Crystal	Space group	Method	Plasma energy ħω_p [eV]	r.m.s. Fermi speed [×10⁵ m/s]	Electrical resistivity times electron MFP [×10⁻¹⁶ Ω m²]	ħω_p,min [eV]	Maximum plasma frequency [eV]	Figure of merit ρλ along the optimal transport axis [×10⁻¹⁶ Ω m²]
Ta₂VMo	P4/mmm	DFT (r2SCAN)	4.81	3.82	9.17	4.39	5.01	8.38
NbV3C2As2	P3m1	DFT (r2SCAN)	4.06	3.95	12.4	3.86	4.44	10.7
LaZn3	Pmmn	DFT (r2SCAN)	3.77	4.24	16.5	2.06	4.48	11.6
Y₅Br₈	C2/m	r2SCAN+rVV10	1.30	2.91	93.0	0.32	2.17	36.2
Ca₂Pd₄AuSb₃	P4̄m2	DFT (r2SCAN)	4.38	5.69	15.3	3.33	4.82	13.0
Ni₂RhIr₂	C2/m	DFT (r2SCAN)	4.08	2.79	9.20	3.63	4.42	8.41
V₃W₃Mo	P1̄	DFT (r2SCAN)	5.09	4.86	10.3	4.63	5.68	8.61
Ag₂Ga₃Al₃	C2/m	DFT (r2SCAN)	7.70	11.2	9.73	6.09	8.84	7.76
Mg2Pd8In	C2/m	DFT (r2SCAN)	4.37	6.26	17.3	3.51	4.93	14.4
Sr₇Al₃N₂	Cmmm	DFT (r2SCAN)	1.93	2.97	41.5	1.61	2.19	32.2
HfMo₅	Cmmm	DFT (r2SCAN)	6.90	7.40	8.12	6.72	7.16	7.92
FeCoPt	P6₃/mmc	DFT (r2SCAN)	5.00	7.20	15.7	4.50	5.88	12.5
TaSeS	P-3m1	r2SCAN+rVV10	2.02	2.67	35.9	0.82	2.41	25.4
Sr₃GaAlSi₂	Imm2	DFT (r2SCAN)	2.39	4.64	41.8	0.85	3.10	23.9
SrAg₃As₂	C2/m	DFT (r2SCAN)	2.27	4.29	46.9	1.37	2.78	34.9
BaSr2Cd4	Immm	DFT (r2SCAN)	3.41	4.20	20.0	3.10	3.64	17.9